## Cu₃Ge in #221, (311)-oriented surface, film thickness 5.5 Å
PBEsol results
theoretical bandgap energy: 0.00 eV

## Pd₄Mn in #87, (110)-oriented surface, film thickness 12.9 Å
r²SCAN results
remark: not the ground state
surface energy per unit area: 1.86 J/m^2

## fischesserite (AuAg₃Se₂), point defect Pb_Au, 1 of 4 replaced
r²SCAN results
ΔE_sub: 1.02 eV

## OsCsNO₃ in #62, (010)-oriented surface, film thickness 3.6 Å
HSE06 results
electron affinity (EA): 3.05 eV

## wurtz-stannite CdAg₂SiS₄, vanadium substituting for silver, 1 of 8 replaced
r²SCAN results
total spin magnetic moment of the cell: 3.926 Bohr magnetons
maximum local spin moment: 2.761 Bohr magnetons

## AuZr₄Ge in #124, (101)-oriented surface, film thickness 4.2 Å
LDA results
electron work function: 3.59 eV

## hexagonal GaTe, point defect Fe_Te, 1 of 16 replaced
rVV10 results
ΔE_sub: 3.47 eV

## Sn₂BaTe₃ in #2, (010)-oriented surface, film thickness 14.0 Å
PBEsol results
electron affinity (EA): 4.47 eV

## AlZnNi₄ in #12, point defect Au_Ni (next to 3 Al, 7 Ni and 2 Zn), 1 of 24 replaced
r²SCAN results
N(E) within ~0.4 eV of EF: 0.967 states/eV per atom

## Zn₃CdSe₂Te₂ in #156
rMS-RPBEl results
remark: doubtful: it includes the strain energy of another functional's geometry
ΔHf: -0.46 eV atom⁻¹

## Mo₂TaS₆ in #8
r²SCAN+D3(BJ)-ATM results
ΔHf: -1.13 eV atom⁻¹

## Pt3Ga, (101) film, about 9 Å thick
EV93 results
N(E) within ~0.2 eV of EF: 0.714 states/eV per atom

## BiVLu₂O₈ in #82
CHGNet 0.3.0 (machine-learned potential) results
mean atomic volume: 12.4 A^3/atom

## Hg3Zn4S7 in I-4m2, neutral Hg-on-Zn antisite (site 2 of 2), 28-atom cell
r²SCAN results
average outward movement of the atoms coordinating the defect site: 0.180 angstrom
max. displacement of host atoms: 0.188 angstrom

## ordered In₀.₇₅Ga₀.₂₅N in #166, (112̄0)-oriented surface, film thickness 6.4 Å
PET-MAD-S 1.6 (machine-learned potential) results
surface energy per unit area: 1.54 J/m^2

## alpha-Ga2O3 in R-3c, W substituting for Ga, 1 in 16
r²SCAN+rVV10 results
total spin magnetic moment of the cell: 2.926 Bohr magnetons
maximum local spin moment: 2.220 Bohr magnetons